At the r2SCAN level, Cs2LiPO4 in Cmc21 shows a closest P–O contact distance of 1.55 angstrom, a closest Li–O contact distance of 1.93 angstrom and a closest Cs–O contact distance of 3.03 angstrom.
At the r2SCAN level, Ga2ZnSeS3 in P1 shows a closest Ga–S contact distance of 2.28 angstrom, a closest Zn–S contact distance of 2.34 angstrom and a closest Ga–Se contact distance of 2.40 angstrom.
According to r2SCAN+rVV10, InBi2S4Cl in C2/m has a closest In–S contact distance of 2.59 angstrom, a closest Bi–S contact distance of 2.68 angstrom and a closest Bi–Cl contact distance of 3.12 angstrom.
According to r2SCAN+U, lead cobalt tungstate (Pb2CoWO6) in C2/m has a closest W–O contact distance of 1.92 angstrom, a closest Co–O contact distance of 2.11 angstrom and a closest Pb–O contact distance of 2.59 angstrom.